Simulation summary

According to r2SCAN+SOC, the (101) surface of Sc4WRu5 (space group P4/mmm) (12.3 Å film) has a WF of 3.44 eV.